{"formula": "Cd2Sn2AsP3", "sg": "C2", "xc": "r2SCAN+rVV10", "mean atomic volume [Å³/atom]": 26}
{"formula": "GaMg2PN4", "sg": "Pmn21", "xc": "DFT (r2SCAN)", "mean atomic volume [Å³/atom]": 11}